According to r²SCAN, La3In3AlGe2 (P-62m) has a mean Bader atomic volume of lanthanum of 24.4 Å³, a mean Bader atomic volume of indium of 26.8 Å³, a mean Bader atomic volume of aluminum of 18.7 Å³ and a mean Bader atomic volume of germanium of 28.6 Å³. According to r²SCAN, Mg4PdPt3 (R-3m) has a shortest Mg–Pd bond length of 2.72 angstrom and a shortest Mg–Pt bond length of 2.72 angstrom. According to r²SCAN, In4 Pt1 Y1 (Cmcm) has a formation energy per atom of -0.6 eV/atom. At the r²SCAN level, BaPdAl (Pbcm) shows an interband contribution to ε2 at 3 eV of 8.6 and an interband contribution to ε2 at 5 eV of 4.8. At the r2SCAN+rVV10 level, C₁₂H₁₅NO₂ (P2₁) shows a principal EFG component Vzz at the N site of -9.35 ×10²¹ V/m², a ηQ(N) of 0.13, an abs(CQ) for N of 4.62 MHz and a highest NQR transition frequency for N of 3.61 MHz. At the r²SCAN level, O12 P2 Se1 Zr2 (Cc) shows a r2SCAN band gap without spin-orbit coupling of 4.16 eV. According to r²SCAN, Ga5 Pd2 Sc5 (Immm) has an interband contribution to ε2 at 0.5 eV of 60, an interband contribution to ε2 at 0.75 eV of 33, an interband contribution to ε2 at 1 eV of 30, an interband contribution to ε2 at 1.25 eV of 27, an interband contribution to ε2 at 1.5 eV of 23 and an interband contribution to ε2 at 2 eV of 21. At the r²SCAN level, Ba1 Ga4 La1 (Immm) shows a 4s-projected electron count per Ga site in the occupied bands of 1.1, an occupied Ga 4s band centre relative to EF of -6.34 eV, a 4p-projected electron count per Ga site in the occupied bands of 2.4 and an occupied Ga 4p band centre relative to EF of -2.09 eV. At the r2SCAN+rVV10 level, Ho1 K2 Te4 Y1 (P2/m) shows an effective hole mass parallel to a of 0.37 m_e, a hole effective mass along the b axis of 0.37 m_e and a hole effective mass perpendicular to the ab plane of 2.3 m_e. According to r²SCAN, As1 Ga1 Ni5 (P4/mmm) has a G-modulus of 85.1 GPa, an elastic modulus of 222 GPa, a negative ratio of transverse to axial strain of 0.31, a ρ of 8.73 g/cc, a hydrostatic bulk modulus of 190 GPa and a Ranganathan–Ostoja-Starzewski anisotropy index of 0.41. According to r2SCAN+rVV10, C₄H₁₆Ga₂MnN₄S₄ (C2/c) has an elastic constant C46 of -2.9 GPa. According to r2SCAN+rVV10, Bi1 Ge1 La3 (Cmcm) has a hydrostatic bulk modulus of 44.1 GPa.